Simulation summary

Calculations on the (0001) Shockley partial with b = 1/3⟨1-100⟩ and 30° character in silicon carbide (SiC) (P6₃mc, No. 186) (4H polytype, Burgers vector 1/3⟨1-100⟩, line along ⟨11-20⟩, glide plane (0001), core structure: glide set, with its core atoms paired along the line, dipole array with cores 17 Å apart) with HSE06 on r2SCAN geometries (remark: not checked against measurements) yield a total energy per unit length of dislocation line, E_core + Eel + ESF, C/Si core average of 1.008 eV/Å. Calculations on the dissociation step *cyclo[CH(SiH)CHCHCHCH] → *C5H5 + *SiH on TiSi₂(021) (C49 phase, Si-terminated, axes a < c < b) with rev-vdW-DF2 yield a breaking Si-C bond distance at the TS of 2.25 Å, a ν_imag of the transition state (magnitude, slab frozen) of 90 cm^-1, a transition-state net Bader charge of the adsorbate of -0.40 e and a ZPE difference between transition state and initial state of -0.04 eV. Calculations on a Ga monovacancy (V_Ga) in beta-gallium oxide (C2/m, No. 12) (4-fold O-coordinated Ga site, mean distance 1.84 Å, total magnetic moment 1 μB for q = -2 and 0 μB for q = -3, metastable configuration for q = -3) with r²SCAN (remark: one charge is never the lowest (negative U); the host also self-traps holes; from an extrapolated curve; such barriers missed their lab check, and real ones can be far lower) yield an Eb,p (classical, CC diagram, q = -3 before capture) of 0.24 eV. With transition-state theory on optB88-vdW//r2SCAN+rVV10, we obtain for the reaction [C4H7O2]* + Hf(NMe2)4 → NMe2* + [C4H7O2]Hf(NMe2)3* (Hf(NMe2)4 = tetrakis(dimethylamido)hafnium) at a full inhibitor layer of butanoic acid (bound by nPrCOOH → C4H7O2* + ½ H2; 6.3 per nm²), less one molecule per cell, on clean ruthenium (0001) surface (1.57 nm² supercell, gas pressure 10 Pa) (remark: not checked against measurements; from a constrained structure, not a true saddle; the final products' energy is unknown; with estimated vibrations) a base-10 logarithm of the per-site net rate in s⁻¹ at 150 °C, assuming no competing reactions of -68.4, a base-10 logarithm of the per-site net rate in s⁻¹ at 250 °C, assuming no competing reactions of -56.6 and a base-10 logarithm of the per-site net rate in s⁻¹ at 350 °C, assuming no competing reactions of -48.6. With HSE06, we obtain for an O vacancy near the interface of amorphous HfO2 on amorphous InGa3Zn2O8 (0.7 Å into the amorphous InGa3Zn2O8 from interface 2, at a site bonded to 1 Ga + 1 Hf + 1 Zn) (remark: one site in one model; one charge is only metastable; the glass itself may hold the carrier; not converged with the cell's size; a lower structure may be missing; this method missed its lab check; includes rebonding) a 1D configuration coordinate offset ΔQ, charge states +2/0 of 27.2 amu^½ Å. Calculations on the reaction O-H* + RuCpEt(CO)2 → O-RuEt(CO)2* + CpH (RuCpEt(CO)2 = dicarbonyl(cyclopentadienyl)(ethyl)ruthenium) at a full inhibitor layer of (dimethylamino)trimethylsilane (bound by SiMe3(NMe2) + H* → SiC3H9* + C2H7N; 2.8 per nm²) on a-SiO₂ (4.1 OH/nm²) (surface cell area 1.45 nm²) with r2SCAN+rVV10 (remark: not checked against measurements; a higher saddle may lie on the way; an unconfirmed saddle; one patch of a glass that a learned potential made; the slab has a lower form) yield a saddle-point energy relative to the isolated reactants of 2.64 eV, a barrier height measured from the adsorbed state of 3.24 eV and a shift of the transition-state energy by the inhibitor, inhibited less uninhibited surface, each at its best site of 2.15 eV. Calculations on H atom loss from gaseous CH₂CN to form CHCN (parent molecule: cyanomethyl radical) with PBE0-D3(BJ)//ωB97X-D3(BJ) (remark: not checked against measurements) yield a bond dissociation energy at 0 K of 4.26 eV. Calculations on the reaction MoO2(NH3)Cl2* → MoO2(HCl)(NH2)Cl* on Mo/N-terminated β-Mo2N(001) with RPBE//rev-vdW-DF2 (remark: this method puts whole depositions too far uphill) yield a reaction energy relative to isolated adsorbed species, without coadsorbate interactions of 1.23 eV.